DFT results

1. AlB3N2P2 (#156): SevenNet-0 (machine-learned potential) atomic volume 10 Å3/atom
2. SbBP2 (#156), at 4.5 GPa: rev-vdW-DF2 near-Fermi-level density of states (DOS, window half-width ≈ 0.4 eV) 0.298 states/eV per atom